First-principles data

compound & space group & system & functional & result \\
\hline
orthorhombic carborundum & #44 & point defect v$_{\mathrm{Si}}^{0}$ (site 3 of 3), supercell size: 30 atoms & r²SCAN & density of states within about 0.4 eV of the Fermi energy 0.141 states/eV per atom \\
orthorhombic SrMgPd & #62 & - & r2SCAN+D3(BJ)-ATM & E$_{f}$ -0.5 eV/atom \\
trigonal LaScPd$_{2}$Ga$_{2}$ & #164 & (10-10) slab, d$_{slab}$ = 7.7 Å & PET-MAD-S 1.6 (machine-learned potential) & surface energy σ 1.3 J/m² \\
Hf2TaIr & P4/mmm & - & r²SCAN & unit-cell parameter a 3.267 Å; lattice constant c 6.952 Å \\